At the PBE0-D3(BJ)//ωB97X-D3(BJ) level, the gas-phase dissociative ionization e⁻ + NiPr2 → NiPr + iPr⁺ + 2 e⁻ (parent molecule: diisopropylaminyl radical) (remark: not checked against measurements) shows a thermodynamic threshold energy at 0 K of 10.35 eV.
According to r²SCAN, P on the Cu site in theta-copper dialuminide (I4/mcm) (remark: not checked against measurements) has a lowest eigenvalue of the elastic dipole tensor (positive for lattice expansion) of 0.7 eV, a median of the three elastic dipole tensor eigenvalues (positive when the crystal tends to expand) of 0.7 eV and a largest principal value of the elastic dipole tensor (positive for lattice expansion) of 6.5 eV.
At the HSE06 on r²SCAN geometries level, an O atom (bonded to 3 In at 2.13 to 2.28 Å) in amorphous In-Ga-Zn oxide (In:Ga:Zn = 2:1:1) (defect-free, quenched sample 7) (remark: such values missed their lab check; a learned potential made the glass) shows a NQCC C_Q for ¹⁷O of 5.02 MHz.
At the r²SCAN+rVV10 level, interstitial vanadium inside the layer in free-standing monolayer 2H-MoS2 (remark: the same atoms are lower as another defect; such values missed their lab check) shows a (0/+) thermodynamic transition level above the valence band edge of 0.31 eV, a (0/+) thermodynamic transition level below the conduction band edge of 1.45 eV, an ε(+1/0) − E_vac of -5.85 eV, a (−/0) thermodynamic transition level above the valence band edge of 1.19 eV, a (−/0) thermodynamic transition level below the conduction band edge of 0.58 eV and an ε(0/-1) − E_vac of -4.97 eV.
At the DD-RSH-CAM level, As on Te's site in rhombohedral Sb2Te3 (R-3m) (on the 6c site with 3 Sb neighbours at a mean 3.00 Å) shows a d_NN(As–Sb) at q = -1 of 2.73 angstrom and an As displacement from the ideal lattice site, charge state -1 of 0.05 angstrom.
According to transition-state theory on r²SCAN+rVV10, one CO2 molecule in amorphous SiO₂ with one OH group per six Si atoms (Si₃₆O₇₅H₆ model) (at one cell's bottleneck, centred 2.14 Å from the nearest atom of the undisturbed glass, closest contact O to H 1.83 Å) (remark: not checked against measurements; the glass is a bond-switching model; may hold only below about 10^4 Pa; a lower path may be missing; uncertain by an order of magnitude or more; a real film may be far more permeable) has a log10 permeability coefficient (mol m⁻¹ s⁻¹ Pa⁻¹) for that cell at 25 °C, dilute gas of -19.8.
According to r²SCAN, an O atom (bonded to 2 In, 1 Ga and 1 Zn; 3.03 Å from the defect) at an O vacancy holding two H (charge +2; as one H on metal and a hydroxyl; the missing O was bonded to 2 In and 1 Ga; nearest metals Ga at 1.9 Å, In at 2.0 Å, In at 2.3 Å, Ga at 3.3 Å and Zn at 3.6 Å) in amorphous InGaZnO₄ quenched at 3 K/ps (remark: such values missed their lab check; a learned potential made the glass; the sign means little, as η is near 1) has a NQCC C_Q for ¹⁷O of -2.52 MHz and an asymmetry parameter of the nuclear quadrupole interaction of 0.96.
According to B3LYP-D4/C-PCM, the intermediate in the aqueous oxidation of the Ge-Ge bond of Ge(GeH3)3-GeH3 (a cluster model of germanium) by HO2⁻ (3 further explicit waters, etchant at 1 mol/L, multistep oxidation; at this point: with the bond broken and nothing in its place) has a distance between the central Ge and the leaving Ge of 4.108 angstrom.